DFT results

potassium uranium neptunium sulfide K4UNp3S8 (R-3m), 237Np Mössbauer spectrum by r2SCAN+rVV10 → neptunium isomer shift referenced to NpAl2 23 mm/s
YFeAl5 (P4/mmm) by DFT-r2SCAN → R(450 nm) 51 %, R(550 nm) 53 %, R(633 nm) 54 %, R(650 nm) 55 %
cesium rubidium magnesium fluoride Cs2RbMgF6 (Fm-3m) by DFT-r2SCAN → net spin moment 0.00 Bohr magnetons per atom
CoPSe (P21/c) by DFT-r2SCAN → G-modulus 109 GPa, Young's modulus of elasticity 260 GPa, Poisson's ratio ν 0.19, density 6.28 g/cc, bulk modulus of elasticity 139 GPa, universal anisotropy index A^U 0.31 [experiment: CoPSe (pyrite-type derivative, Pa-3): density 6.29 g/cm³ (298 K, high-pressure modification, X-ray density)]
CrPt12In3 (P4/mmm) by DFT-r2SCAN → DOS at EF 0.80 per eV per atom
AcHS (P6_3/mmc) by DFT-r2SCAN → electron effective mass 0.42 m0
Ti-Cr-Al compound TiCrAl6 (P4/mmm) by DFT-r2SCAN → μ_Ti 0.19 μB, μ_Cr 3.02 μB
PuHCl (R-3m) by r2SCAN+rVV10 → volume 19.9 A^3/atom
Au4I3Cl (Cmm2) by DFT-HSE06 → calculated Eg^dir 2.32 eV, calculated band gap including spin-orbit coupling 1.93 eV, calculated minimum direct band gap with spin-orbit coupling 2.19 eV
Y-Ni-Au-Al compound Y2NiAu3Al4 (P-4m2) by DFT-r2SCAN (remark: metallic, and in good metals electrons carry most of the heat) → B/G 2.98, speed of longitudinal sound waves 4.45 km s⁻¹, transverse speed of sound 2.14 km s⁻¹, average acoustic velocity 2.41 km s⁻¹, Debye temperature θD 270 K, glass limit of κ_lat 0.69 W/m-K
Co2SbTe2 (P63/mmc) by r2SCAN+rVV10 → electric field gradient Vzz at Co -0.54 ×10²¹ V/m², asymmetry parameter η of the Co EFG tensor 0.00, Co quadrupolar coupling magnitude 5.44 MHz, highest nuclear quadrupole resonance frequency of cobalt 1.17 MHz, electric field gradient Vzz at Sb 16.3 ×10²¹ V/m², asymmetry parameter η of the Sb EFG tensor 0.00
CrPS4 (chromium thiophosphate) (P-1) by r2SCAN+rVV10 → hole eff. mass (a direction) 0.90 m0, effective mass of holes in the b direction 4.5 m0